At the transition-state theory on HSE06-D3(BJ)//r²SCAN+rVV10 with a ωB97M-V cluster correction level, the etch step (*O)3SiCl + HCl(g) + H2O(g) → (*O)2SiCl2 + *OH + H2O(g) (HCl breaking the Si-O back bond, with H2O as the proton's relay) on α-cristobalite SiO2(101) surface with 4.9 single silanols/nm² (A_cell = 1.63 nm²) (remark: r2SCAN+rVV10 missed its lab check on barriers; a higher saddle may lie on the way; a lower path may exist; a proton is already shared or passed in the adsorbed state) shows a log base 10 of the per-second reaction rate constant of the adsorbed species at 25 °C of -23.9, a log base 10 of the per-second reaction rate constant of the adsorbed species at 250 °C of -7.8 and a log base 10 of the per-second reaction rate constant of the adsorbed species at 600 °C of 0.8.